compound, symmetry, case, functional, remark, computed minimum vertical band gap [eV], experimental value
Ga3AlPAs3, "Pmm2, #25", +1% biaxial strain in the (001) plane, revM06, -, 3.175, -
Ba4PoTe3, "Pm-3m, #221", +2.4% biaxial strain in the (001) plane, TASK, -, 3.060, -
RbTl2NbSe4, "I-42m, #121", -, r2SCAN meta-GGA, -, 2.284, -
TiP2O6F2, "P-3m1, #164", -0.75% biaxial strain in the (0001) plane, optB88-vdW, -, 2.455, -
HfSSe, "P3m1, #156", -0.8% biaxial strain in the (0001) plane, WC, -, 0.914, -
Cu2HgGeTe2SSe, "Cm, #8", "+2.4% uniaxial strain along [001], other dimensions held", HSE06 hybrid DFT, doubtful, 0.520, -
α-quartz GeO2, P3121, -, HSE06 hybrid DFT, -, 5.571, "band gap 6.6 eV (hexagonal, quartz type)"
Ga4As3Sb, "Amm2, #38", -, HSE12s, -, 0.655, "GaAs0.75Sb0.25 (alloy, F-43m): band gap 1.08 eV (film, 300 K, photoemission)"